{"compound": "AuCs2H5", "space_group": "I4mm", "system": "(001)-plane biaxial strain: -3%, cell clamped out of plane", "method": "DFT-HSE06", "m_e* [m0]": 0.70}
{"compound": "FeRh2Te4", "space_group": "P-1", "method": "DFT-PBEsol", "DOS within ~0.4 eV of E_F [states/eV per atom]": 0.625, "highest spin magnetic moment among all atomic sites [Bohr magnetons]": 1.451}
{"compound": "Cd2Mg2Se3Te", "space_group": "Pm", "method": "revM06", "calculated band gap [eV]": 3.66}
{"compound": "AlIn2Se4", "space_group": "P-421m", "method": "DFT-PBEsol", "heat of formation [eV/atom]": -0.51}